When an In atom (bonded to 5 O at 2.08 to 2.21 Å) in amorphous phase of InGaZnO4 (270 K/ps quench) (defect-free quenched configuration #1) is calculated with LAK on r2SCAN geometries (remark: such values missed their lab check, which had only other elements; a learned potential made the glass), the C_Q (e²qQ/h) of ¹¹⁵In is 181 MHz.

We ran HSE06 on r2SCAN geometries on an In atom (bonded to 6 O; 3.52 Å from the defect) at an O vacancy holding two H (charge 0; as two H on metals; the missing O was bonded to 4 In; nearest metals In at 2.1 Å, In at 2.2 Å, In at 2.7 Å, In at 3.0 Å and In at 3.5 Å) in amorphous indium zinc oxide with an atomic In:Zn ratio of 2:1 (remark: such values missed their lab check, which had only other elements; a learned potential made the glass; the structure isn't a minimum in HSE06) and found that its C_Q (e²qQ/h) of ¹¹⁵In is -244 MHz.